First-principles data

We ran rev-vdW-DF2//r²SCAN+rVV10 on the reaction O-H* + Hf(NEtMe)4 → O-Hf(NEtMe)3* + HNEtMe (Hf(NEtMe)4 = tetrakis(ethylmethylamido)hafnium) at a full inhibitor layer of bis(dimethylamino)dimethylsilane (bound by SiMe2(NMe2)2 + H* → SiC4H12N* + C2H7N; 1.7 per nm²) on amorphous HfO2 with 6.7 OH per 100 Å² of surface (1.19 nm² cell) (remark: not checked against measurements; a surface atom is drawn up, over an unknown barrier; an unconfirmed saddle; one patch of a glass that a learned potential made) and found that its transition-state energy (relative to the separated reactants) is 1.00 eV and its shift of the transition-state energy by the inhibitor (inhibited less uninhibited surface, each at its best site) is 2.76 eV.